Simulation summary

HSE06 run on AsCaInS [R3m, No. 160] (remark: doubtful) finished: hole eff. mass (directional harmonic avg.) = 0.244 mₑ
LDA (VWN) run on Cu2S4SnZn [Ama2, No. 40], +2.4% uniaxial strain parallel to [100] finished: DOS within ~0.4 eV of EF = 0.303 states/eV per atom
r2SCAN run on NiPd2Si4 [C2/m, No. 12], -0.8% uniaxial strain parallel to [100] finished: DOS within ~0.2 eV of EF = 0.324 states/eV per atom, E(ε) − E(0) = 0.309 meV atom⁻¹, axial stress under uniaxial loading (tensile positive) = -0.777 GPa
PET-OMat-S (machine-learned potential) run on Hg6S2SeTe3 [C2/m, No. 12] finished: cell volume per atom = 26 A^3/atom
r2SCAN run on C3Nb2Ru2 [C2/m, No. 12], biaxial ε∥ = +1%, (010) plane finished: unit cell dimension a = 10.42 Å, lattice parameter b = 3.202 Å, unit-cell parameter c = 5.268 Å, crystallographic density Dx = 8.334 g/cm³, average nearest-neighbor distance ⟨dNN⟩ = 2.094 Å, minimum distance from C to its nearest neighbors = 2.041 Å
PBEsol run on CCr2Mo [Cmcm, No. 63] finished: DOS within ~0.2 eV of EF = 0.720 states/eV per atom
PBEsol run on CrHfCN [R3m] (remark: not the ground state) finished: magnetization M = 0.6 μ_B/atom
r²SCAN+rVV10 run on Ag2Br6Mo [R-3, No. 148] finished: DOS within ~0.2 eV of EF = 0.555 states/eV per atom, spin polarisation near the Fermi level = 96.25 %, maximum spin magnetic moment on a single atom = 2.076 μ_B
TASK run on Sr4Hf3O10 [I4/mmm], at 15 GPa finished: electron band mass = 0.49 mₑ
PBEsol run on CrB-type GeY finished: cell volume per atom = 22 A^3/atom
optB86b-vdW run on Co8TaW3 [P-4m2, No. 115] (remark: doubtful: it includes the strain energy of another functional's geometry) finished: formation energy = -0.1 eV per atom
r2SCAN run on As2La4SSe2 [C2/m, No. 12], +2% uniaxial strain parallel to [010] finished: cell volume per atom = 29 A^3/atom